Simulation summary

We ran r2SCAN+rVV10 on a-Nb2O5–TeO2 (58.7 mol% Nb2O5, 41.3 mol% TeO2) (remark: a learned potential made the glass) and found that its density is 4.559 g/cm³, its Young's modulus is 61.914 GPa, its mean coordination of the cations is 5.101, its mean bond length is 1.954 Å and its formation energy is -2.439 eV/atom. When amorphous Zr77Al12Ti11 oxide is calculated with r2SCAN+rVV10 (remark: a learned potential made the glass), the density is 5.064 g/cm³, the Young's modulus is 138.513 GPa, the mean coordination of the cations is 6.133, the mean bond length is 2.084 Å and the formation energy is -3.567 eV/atom. When a-Ge42S35Se23 is calculated with r2SCAN+rVV10 (remark: a learned potential made the glass), the density is 3.833 g/cm³, the Young's modulus is 25.183 GPa, the mean coordination is 2.817, the mean bond length is 2.346 Å and the formation energy is -0.206 eV/atom. We ran r2SCAN+rVV10 on a-Ge36Se36Te28 (remark: a learned potential made the glass) and found that its density is 4.86 g/cm³. We ran r2SCAN+rVV10 on a-Te40Ge34Se26 (remark: a learned potential made the glass) and found that its density is 4.96 g/cm³. We ran r2SCAN+rVV10 on amorphous Si52Li23B16La9 oxide (remark: a learned potential made the glass) and found that its density is 2.83 g/cm³. We ran r2SCAN+rVV10 on a-Se63Si27Sb10 (remark: a learned potential made the glass) and found that its density is 3.635 g/cm³, its Young's modulus is 15.092 GPa, its mean coordination is 2.647, its mean bond length is 2.363 Å and its formation energy is -0.346 eV/atom. We ran r2SCAN+rVV10 on a-Te71Si14As9S6 (remark: a learned potential made the glass) and found that its density is 4.949 g/cm³, its Young's modulus is 18.455 GPa, its mean coordination is 2.477, its mean bond length is 2.621 Å and its formation energy is 0.021 eV/atom.